Computed values

Task: estimate the r2SCAN meta-GGA result for Sr2Ag2F7 [C2/m].
Answer: total magnetic moment per atom 0.00 μ_B/atom

Task: estimate the r²SCAN+rVV10 result for Ag2HBr4 [P-1].
Answer: minimum H–Br interatomic distance 1.46 Å and minimum Ag–Br interatomic distance 2.63 Å

Q: What does r2SCAN meta-GGA give for Ti3Ni2Si4 [C2/m]?
A: The worst-axis ρ0λ is 31.7 ×10⁻¹⁶ Ω m².

Q: What does r2SCAN meta-GGA give for BaZnGa [C2/m]?
A: The elastic tensor component C46 is 5.5 GPa.

Task: estimate the r2SCAN meta-GGA result for Sr3Ga8 [Immm].
Answer: small-sphere absorption in water over the 400–700 nm range 16 μm²/μm³ and small-sphere absorption in water over the 700–1350 nm range 6.5 μm²/μm³

Task: estimate the HSE06 hybrid DFT result for LiMgPdF6 [P42nm].
Answer: calculated band gap 2.42 eV

Q: What does HSE06 hybrid DFT give for ZnMnInS4 [Imma]?
A: The calculated band gap is 0.00 eV.

Q: What does r²SCAN+rVV10 give for BaZrCl6 [C2/c]?
A: The splitting of the top two valence bands is 0.00 eV.

Task: estimate the r2SCAN meta-GGA result for AlIr2O6 [P321].
Answer: formation energy per atom -1.51 eV atom⁻¹

Q: What does r²SCAN+rVV10 give for CsCeNiS3 [Cmcm]?
A: The conduction-band effective mass is 11.00 mₑ.

Task: estimate the r2SCAN meta-GGA result for Ce2PdS4 [Fdd2].
Answer: minimum Pd–S interatomic distance 2.40 Å and minimum Ce–S interatomic distance 2.77 Å

Q: What does r²SCAN+rVV10 give for C14H13N2O6V [P-1]?
A: The conduction-band effective mass is 31.00 mₑ.

Q: What does r²SCAN+rVV10 give for TaTeCl9 [P-1]?
A: The Pugh's ratio B/G is 1.82, the longitudinal sound velocity vL is 2.56 km/s, the shear sound velocity is 1.44 km/s, the Debye sound velocity vD is 1.60 km/s, the Debye temp. is 159 K and the minimum lattice thermal conductivity is 0.33 W/(m K).

Task: estimate the r2SCAN meta-GGA result for Ni7Sn3 [C2/m].
Answer: CIELAB lightness 79, a* (CIELAB colour) 0.00, CIE b* 13 and colour coordinate C* (CIELAB) 13

Q: What does r²SCAN+rVV10 give for ZrS2 [R-3m]?
A: The mean atomic volume is 23.1 Å³/atom.

Task: estimate the r2SCAN meta-GGA result for Ni3Pt4Zn [I4/mmm].
Answer: reflectivity (450 nm) 63 %, reflectivity (550 nm) 63 %, reflectivity (633 nm) 65 % and reflectivity (650 nm) 66 %

Q: What does r2SCAN meta-GGA give for YbAgAuSi2 [I-4m2]?
A: The optical dielectric constant (real part, 633 nm) is 2.2 and the imaginary relative permittivity (2nk) at 633 nm is 13.

Task: estimate the r²SCAN+rVV10 result for K3Np3HfS8 [R-3m].
Answer: total magnetic moment per atom 0.80 μ_B/atom

Task: estimate the r2SCAN meta-GGA result for La4Rh2Zn5 [P2/m].
Answer: reflectivity (450 nm) 50 %, reflectivity (550 nm) 56 %, reflectivity (633 nm) 60 % and reflectivity (650 nm) 61 %

Q: What does r²SCAN shifted to the HSE06 gap give for Sr2CuTeO6 [I4/m]?
A: The lowest photon energy with direct absorption coefficient α_dir ≥ 1 μm⁻¹ is 3.68 eV, the calculated blueshift of the absorption onset from the bandgap is 0.15 eV, the lowest photon energy with direct absorption coefficient α_dir ≥ 10 μm⁻¹ is 3.77 eV, the direct contribution to the absorption coefficient at 589 nm is 0.00 per μm and the theoretical maximum power conversion efficiency of a 0.5 μm thick solar cell from direct absorption is 0.6 %.

Task: estimate the r²SCAN shifted to the HSE06 gap result for beta-Cu2As2O7.
Answer: lowest photon energy with direct absorption coefficient α_dir ≥ 1 μm⁻¹ 3.68 eV, calculated blueshift of the absorption onset from the bandgap 0.30 eV, lowest photon energy with direct absorption coefficient α_dir ≥ 10 μm⁻¹ 3.75 eV, direct contribution to the absorption coefficient at 589 nm 0.00 per μm and theoretical maximum power conversion efficiency of a 0.5 μm thick solar cell from direct absorption 0.6 %

Task: estimate the r²SCAN+rVV10 result for RaAgBr3 [C2/m].
Answer: conduction-band effective mass 0.33 mₑ

Q: What does r2SCAN meta-GGA give for Ti3Mo3B4 [Amm2]?
A: The optical dielectric constant (real part, 633 nm) is 7.9 and the imaginary relative permittivity (2nk) at 633 nm is 28.

Task: estimate the r2SCAN meta-GGA result for MgTi2Ga2 [P4/mbm].
Answer: worst-axis ρ0λ 56.1 ×10⁻¹⁶ Ω m²